Calculated properties

| Crystal | Symmetry | Case | Method | Remark | Result |
|---|---|---|---|---|---|
| the reaction SiH3F* → SiH2F* + H* on Ru(0001) | - | - | harmonic transition-state theory on RPBE//rev-vdW-DF2 | it probably has a faster way to split; no saddle, as the path falls straight to the products; a reactant or product has no intact minimum; further bonds break past the saddle | log10 of the backward rate constant in s⁻¹ (300 °C, per site at unit coverages) 12.6 |
| amorphous In-Ga-Zn-O (In:Ga:Zn = 1:2:1) | - | O atom (bonded to 1 In, 1 Ga and 2 Zn at 1.89 to 2.20 Å), defect-free, melt-quenched sample 1 | r2SCAN | such values missed their lab check; a learned potential made the glass | quadrupole coupling C_Q of ¹⁷O -2.70 MHz; field-gradient asymmetry η 0.61 |
| wurtzite AlN | P6$_3$mc | Mg interstitial (Mg$_{i}$), charge state +2 | PBEsol (partly with r2SCAN force constants) + T-matrix | not checked against measurements; the defect's scattering is probably a little low; a weak resonance can come from the cell's size | resonant phonon-scattering frequency 5.5 THz |
| pair of neutral Mn and Zn atoms in vacuum | - | putative electronic ground state | scalar-relativistic r2SCAN | - | energy of the next electron configuration found above the lowest (2.4 Å apart) 0.14 eV; energy of the next electron configuration found above the lowest (2.6 Å apart) 0.42 eV; energy of the next electron configuration found above the lowest (2.8 Å apart) 0.67 eV |
| a-SiOCN (11 at.% H, Si$_{40}$O$_{40}$N$_{18}$C$_{10}$H$_{14}$ supercell) | - | one H2O molecule, min.-energy site, 1 cell, d(center–nearest atom) = 2.21 Å in pristine glass, min. contact d(H···O) = 1.85 Å | r2SCAN on r2SCAN+rVV10 geometries | not checked against measurements; the glass is a bond-switching model; for the intact gas, which may also react with the glass | solution energy (from the free gas, negative if bound) -0.60 eV |
| amorphous InGaZnO$_4$ (a-InGaZnO$_4$) | - | In atom (neighbours O at 2.15, 2.17, 2.18, 2.21, 2.23 and 2.24 Å; nearest metal Zn at 3.07 Å; 6.02 Å from the defect) at an O vacancy holding one H (charge 0; as H on metal; the missing O was bonded to 2 In, 1 Ga and 1 Zn; nearest metals Ga at 2.1 Å, In at 2.2 Å, Zn at 2.3 Å, In at 2.3 Å and Zn at 3.3 Å) | LAK on r2SCAN geometries | not checked against measurements; a learned potential made the glass; the structure isn't a minimum in HSE06; it may ionize in a larger cell; the isotropic part lacks core polarization; this form is never the stable one in HSE06 | isotropic ¹¹⁵In hyperfine coupling 78.0 MHz; principal ¹¹⁵In hyperfine value (smallest in size) 77.0 MHz; principal ¹¹⁵In hyperfine value (middle in size) 77.0 MHz; principal ¹¹⁵In hyperfine value (largest in size) 80.0 MHz |
| gas-phase silylation Ru(acac)2(CO)2 + SiH4 → Ru(SiH3)(acac)(CO)2 + Hacac | - | Hacac: acetylacetone (enol), acac: acetylacetonate | PW6B95-D3(BJ)//ωB97X-D3(BJ) | not checked against measurements; part of the path wasn't followed, so the barrier may be higher | activation enthalpy at 298 K (from separated reactants, singlet path) 93.2 kJ/mol |
| Ta | Im-3m | [1-11]-oriented step edge on the (110) face, 8-fold coordinated Ta atom (neighbors within 3.41 Å) on the stepped (3 2 -1) surface with 6.7 Å wide terraces and unreconstructed single-layer steps | PBEsol | - | outward displacement from the bulk site (normal to the vicinal surface) -0.22 Å; mean change in its bond lengths from the bulk -3.2 %; centre of its occupied d states (relative to the Fermi level) -1.54 eV |
| amorphous Si$_3$N$_4$, surface groups: 4.3 NH$_2$/nm² + 4.3 NH/nm² | - | reaction Mo(CO)6 → MoC6O6(NH2)* (in which the surface's Si-N bond parts, with what it took from the surface in brackets) at a full inhibitor layer of butylamine (bound by BuNH2 → C4H11N*; 1.7 per nm²), less one molecule per cell,, lateral cell area: 1.16 nm² | r2SCAN+rVV10 | one patch of a glass that a learned potential made; the slab has a lower form | Bader charge of the reacting Si atom at the transition state 3.14 e; Bader charge of the reacting N atom at the transition state -1.28 e; Bader charge of the reacting C atom at the transition state 0.93 e; Bader charge of the reacting O atom at the transition state -1.29 e |
| clean Si-Co-Si trilayer-terminated CoSi$_2$(111) | - | O atom (bonded to C, and to Si and Co of the surface) of intact adsorbed HCHO, adsorbate coverage of 0.91 per nm² | r2SCAN on r2SCAN+rVV10 geometries | - | Bader charge of O (ground state) -1.29 e; Bader charge of O (with the core hole, counting its charge) -0.82 e; adsorbate's gain of Bader electrons with the core hole (which overstates the charge transfer) 0.53 |
| the third transition state in the aqueous cleavage of the Si-O bond of SiF-O at a corner of the cage Si4O6, whose other corners bear H (a cluster model of SiO2) by acid hydrolysis with H3O⁺ | - | 3 further explicit waters, etchant at 1 mol/L, associative path; at this point: H transfer | B3LYP-D4/C-PCM | - | Si-O distance (bond to the leaving group) 1.858 Å; magnitude of the imaginary frequency 370 cm-1 |
| baddeleyite-type HfO$_2$ | - | W atom occupying a Hf lattice site (WHf), charge -2, spin 1, about C1 symmetry, nucleus: O with 3 Hf at 2.14 to 2.20 Å and 1 W at 2.36 Å, 2.36 Å from the atom with the most spin | HSE06 | this charge is never the stable one | principal ¹⁷O hyperfine value (smallest in size) -4.96 MHz; principal ¹⁷O hyperfine value (middle in size) -7.55 MHz; principal ¹⁷O hyperfine value (largest in size) -10.7 MHz; core-polarization part of the isotropic ¹⁷O hyperfine coupling 0.93 MHz |
| gas-phase dissociative ionization e⁻ + GaMeEt → GaMe⁺ + C2H5 + 2 e⁻ | - | - | CCSD(T)//ωB97X-D3(BJ) | not checked against measurements | thermochemical threshold energy at 0 K 9.07 eV |
| ZrSi | Cmcm | interstitial C | PBEsol + defect scattering theory | not checked against measurements | residual resistivity in the dilute limit (averaged over directions) 42.3 μΩ cm per at.% |
| low quartz (SiO$_2$) | - | N interstitial (N$_{i}$), total spin moment of 0 μB in the +1 charge state and 1 μB in the 0 charge state | HSE06 | - | transition level above valence band (+1/0) 2.31 eV; transition level below conduction band (+1/0) 5.51 eV |
| bare Mo(110) surface | - | C atom (bonded to H and 2 C, and to Mo of the surface; C-C 1.43 to 1.46 Å, C-surface Mo 2.21 Å; one of 2 alike) of intact adsorbed benzaldehyde, adsorbate coverage of 0.89 per nm² | PBEsol ΔSCF on r2SCAN+rVV10 geometries | not checked against measurements | core-level C 1s binding-energy shift (relative to C bonded to H and 2 C in gaseous benzaldehyde, 1.38 and 1.39 Å from its heavy neighbours, after adding the adsorbate-free surface's work function) -1.97 eV |
| I | Immm | r²SCAN geometry, a < b < c setting | r2SCAN + Boltzmann transport with a constant mean free path | not checked against measurements; without dispersion, so weakly bound layers or chains may lie too far apart; the lattice has imaginary phonons at 295 K in one or more functionals | transverse orbital magnetoresistance Δρ/ρ (averaged over three axes, with field times mean free path at 100 T nm) 0.12 %; transverse orbital magnetoresistance Δρ/ρ (averaged over three axes, with field times mean free path at 1000 T nm) 8.9 %; longitudinal orbital magnetoresistance Δρ/ρ (averaged over three axes, with field times mean free path at 100 T nm) 0.11 %; longitudinal orbital magnetoresistance Δρ/ρ (averaged over three axes, with field times mean free path at 1000 T nm) 6.5 % |
| elementary step ZnCl$_2$* → ZnCl* + Cl* on Zn-covered Rh(111) with 11.9 preadsorbed Zn atoms per nm² | - | simulation cell of 1.01 nm² in the surface plane | harmonic transition-state theory on optB88-vdW//rev-vdW-DF2 | the same calculation in rev-vdW-DF2 missed its lab check on clean surfaces' barriers; the surface itself rearranges; the layer rearranges into a higher form than its reference, and a lower one may exist | log10 of the backward rate constant in s⁻¹ (300 °C, per site at unit coverages) 10.9 |
| one copper atom incorporated on the silicon sublattice of NiSi at 1.6 Å below the Ni/Si-terminated (010) face | - | b < a < c setting | r2SCAN+rVV10 on rescaled rev-vdW-DF2 geometries | the same calculation in rev-vdW-DF2 missed its lab check on pure metals | substitution energy (Cu taken from solid Cu, Si returned to solid Si) 1.35 eV; segregation energy (from the like site 5.0 Å deep, negative if this site is favored) 0.04 eV |
| SiClI* -> SiI* + Cl* on δ-Ni$_2$Si(100) with Ni termination, in the b < a < c setting | - | - | harmonic transition-state theory on optB88-vdW//rev-vdW-DF2 | the same calculation in rev-vdW-DF2 missed its lab check on barriers; an adsorbate has partly split | log10 of the forward rate constant in s⁻¹ (200 °C) 4.9; log10 of the forward rate constant in s⁻¹ (300 °C) 6.2; log10 of the forward rate constant in s⁻¹ (400 °C) 7.1 |
| tetragonal WSi2 | I4/mmm | averaged over orientations, single crystal with fully diffuse surfaces | r2SCAN + a Boltzmann size-effect model | not checked against measurements; its bulk resistivity comes from a calculation that missed its lab check | thin-film resistivity at 295 K (5 nm thick) 55.7 μΩ cm; thin-film resistivity at 295 K (10 nm thick) 35.3 μΩ cm; thin-film resistivity at 295 K (20 nm thick) 23.9 μΩ cm; thin-film resistivity at 295 K (50 nm thick) 16.2 μΩ cm |
| (0001) face of graphite | - | one impact of a neutral 14 eV Ar atom, polar angle of incidence 60°, impact parameters of 1.79 Å and 1.37 Å with respect to two first-layer C atoms, surface temperature 0 K, depth counted downward from the top host atom | r2SCAN molecular dynamics | one trajectory, not a mean | distance from the projectile to its nearest atom (at 51.3 fs) 2.35 Å; distance from the projectile to its nearest atom (at 70.5 fs) 2.56 Å; distance from the projectile to its nearest atom (at 89.7 fs) 2.98 Å; distance from the projectile to its nearest atom (at 118.4 fs) 3.51 Å; distance from the projectile to its nearest atom (at 137.6 fs) 3.82 Å |
| gas-phase dissociative electron attachment e⁻ + YCl3(OMe2) → YCl3⁻ + Me2O | - | - | ωB97M-V//ωB97X-D3(BJ) | not checked against measurements | thermochemical threshold energy at 0 K -0.02 eV |
| SiI* dissociation to I* + Si* over Si-terminated TaSi$_2$(10-12) | - | - | harmonic transition-state theory on rev-vdW-DF2 | this method missed its lab check on barriers; the surface itself rearranges; the saddle is mainly another motion than the bond's breaking | log10 of the backward rate constant in s⁻¹ (300 °C, per site at unit coverages) 6.1 |
| acid dissociation [Sn(OH)$_3$(H$_2$O)$_3$]⁺ ⇌ [Sn(OH)$_4$(H$_2$O)$_2$] + H⁺ in water | - | - | ωB97M-V/SMD//B3LYP-D4 with 12 explicit outer waters plus a DLPNO-CCSD(T) correction found without them | the same calculation in ωB97M-V/SMD missed its lab check; the method's mean absolute error on like measurements is 1.9 log units; a structure keeps a stray imaginary mode | pKa at 25 °C 4.1 |
| bare Cu(111) | - | (cyclopentadienyl)tris(dimethylamido)hafnium adsorbed on a full inhibitor layer of pyridine (bound by pyridine → C5H4N* + ½ H2; 4.7 per nm²), 1.48 nm² cell | transition-state theory on optB88-vdW//r2SCAN+rVV10 | not checked against measurements; with estimated vibrations | log10 of the rate constant of molecular desorption in s⁻¹ (150 °C) 10.7; log10 of the rate constant of molecular desorption in s⁻¹ (250 °C) 12.3 |
| elementary step CF$_2$O* + * → CFO* + F* on W(110) | - | - | harmonic transition-state theory on r2SCAN+rVV10//rev-vdW-DF2 | the same calculation in rev-vdW-DF2 missed its lab check on barriers; the saddle is mainly another motion than the bond's breaking | log10 of the forward rate constant in s⁻¹ (200 °C) 9.3; log10 of the forward rate constant in s⁻¹ (300 °C) 9.8; log10 of the forward rate constant in s⁻¹ (400 °C) 10.1; log10 of the backward rate constant in s⁻¹ (300 °C, per site at unit coverages) -7.8; log10 of the reaction probability per collision from the gas (300 °C) 0.0 |
| gas-phase dissociative ionization e⁻ + GeH3Me → GeH3⁺ + CH3 + 2 e⁻ | - | - | PBE0-D3(BJ)//ωB97X-D3(BJ) | not checked against measurements | thermochemical threshold energy at 0 K 11.25 eV |
| reaction Rh(C$_2$H$_4$)(CO)(g) → Rh(C$_2$H$_4$)(g) + CO(g) | - | - | CCSD(T)//ωB97X-D3(BJ) | not checked against measurements | bond dissociation energy at 0 K 1.70 eV |
| gaseous Mg(dmamp)2 | - | dmamp: 1-dimethylamino-2-methyl-2-propoxo | PBE0-D3(BJ) | - | Mg-O distance (centre to ligand) 1.879 Å; Mg-N distance (centre to ligand) 2.171 Å; intrinsic atomic orbital charge on the central Mg 1.63 e; Bader charge on the central Mg 1.72 e |
| the gas-phase dissociative ionization e⁻ + MnH(CO)5 → MnH(CO)4 + CO⁺ + 2 e⁻ | - | - | r2SCAN-D4//ωB97X-D3(BJ) | not checked against measurements | thermochemical threshold energy at 0 K 15.92 eV |
| amorphous In-Ga-Zn-O (In:Ga:Zn = 1:1:2) | - | O atom (neighbours Ga at 1.89 Å (which has 4 O), Zn at 2.07 Å (5 O), In at 2.21 Å (6 O), In at 2.34 Å (4 O); 3.55 Å from the defect) at an O vacancy holding one H (charge 0; as H on metal; the missing O was bonded to 1 In and 3 Zn; nearest metals Zn at 1.7 Å, In at 1.9 Å, Zn at 2.1 Å, Zn at 2.6 Å and Zn at 3.5 Å) | LAK on r2SCAN geometries | not checked against measurements; a learned potential made the glass; it may ionize in a larger cell; this form is never the stable one in HSE06 | isotropic ¹⁷O hyperfine coupling -82.0 MHz; principal ¹⁷O hyperfine value (smallest in size) -71.0 MHz; principal ¹⁷O hyperfine value (middle in size) -71.0 MHz; principal ¹⁷O hyperfine value (largest in size) -103 MHz |